We ran r2SCAN ΔSCF on r2SCAN+rVV10 geometries on a surface Pt atom (bonded to H and 9 Pt, and to As of the adsorbate; 0.1 Å above the adsorbate-free surface's top heavy atom) beside reacted AsH3 (split into As (on Pt) and 3 × H (on Pt)) on pristine platinum (111) substrate (0.94 nm⁻² coverage) (remark: its lab check passed, but had no case like this; other products may be lower) and found that its core-level Pt 4f7/2 binding energy (from the Fermi level, calibrated to one measured line) is 71.47 eV, its core-level Pt 4f7/2 binding-energy shift (relative to the substrate's own line) is 0.41 eV, its initial-state part of the Pt 4f7/2 shift (relative to the substrate's own line) is 0.04 eV and its final-state (screening) part of the Pt 4f7/2 shift (relative to the substrate's own line) is 0.37 eV.
We ran DD-r2SCAN on Bi at the Y position (BiY) in cubic O3Y2 (No. 206) (on Y bonded to 6 O at 2.28 Å on average, magnetization 1 μB per cell at charge +1 and 0 μB per cell at charge 0) (remark: one charge is never the lowest (negative U); such values missed their lab check) and found that its vertical emission energy if radiative (electron capture at charge +1) is 3.31 eV and its vertical photoionization energy (electron release from charge 0) is 5.53 eV.
When an O atom (bonded to 1 In and 2 Ga; 2.66 Å from the defect) at an O vacancy holding one H (charge +1; as H on metal; the missing O was bonded to 1 In and 2 Ga; nearest metals Ga at 1.8 Å, Ga at 1.9 Å, In at 2.1 Å, Ga at 3.0 Å and Ga at 3.3 Å) in amorphous In-Ga oxide (In:Ga = 1:2) is calculated with DFT (r2SCAN) (remark: such values missed their lab check; a learned potential made the glass), the quadrupole coupling C_Q of ¹⁷O is 5.64 MHz and the field-gradient asymmetry η is 0.22.
When the 8-formula-unit perovskite BaZrO3 cell containing 2 La in place of Ba and 1 vacant Ba site (lowest-energy configuration found, zero stress, space group Pm, pseudocubic axes with a ≤ b ≤ c) is calculated with DFT (PBEsol) (remark: not checked against measurements; includes local shifts around the defects), the mean polar displacement of Zr along a is 0.026 Å, the mean polar displacement of Zr along b is 0.000 Å and the mean polar displacement of Zr along c is 0.028 Å.
We ran r2SCAN+rVV10 on Ba-doped rock-salt SrO (2 Ba replacing Sr in 16 formula units) (one quasi-random cell, stress-free, space group Fmmm) (remark: not checked against measurements) and found that its effective coordination number of Sr is 6, its largest displacement of Sr from its ideal site is 0.04 Å and its largest displacement of O from its ideal site is 0.12 Å.
When a Ni-on-Dy substitution in Dy₂O₃ (Ia3̄, no. 206) (8a site, 6-fold coordinated by O, average neighbour distance 2.28 Å, with elemental reservoirs) is calculated with r2SCAN with HSE06 band edges (remark: the guest's 4f shell is frozen; not checked against measurements), the formation energy with Fermi level in mid gap is 7.81 eV and the most stable charge with Fermi level in mid gap is -1 e.
We ran DFT (PBEsol) on the band of the umbrella of CH3 bonded to C (one mode per cell) at the reacting site before the step Et* → CH2=CH2* + H* (earlier: Et is adsorbed alone) on pristine Ru(0001) slab (computational cell 1.0 nm² in area) (remark: not checked against measurements) and found that its infrared intensity (per cell, field normal to the surface) is 1.8 km/mol.
When Sb at the Zn position (SbZn) in GaInO4Zn (No. 160) (ordered cell, defect charge +2, 1 unpaired e⁻, free-carrier scattering omitted, nd = 1e20 cm⁻³, isotropic average) is calculated with PBEsol (partly with r2SCAN force constants) + T-matrix and Boltzmann transport (remark: the same calculation in r2SCAN missed its lab check on dopants that give free carriers; the defect's scattering is probably a little low; leaves out scattering by the defect's spin or reorientation; the real, disordered material conducts heat much less well), the lattice thermal conductivity at 200 K is 23.2 W/(m K), the lattice thermal conductivity at 400 K is 11.7 W/(m K) and the lattice thermal conductivity at 600 K is 8.02 W/(m K).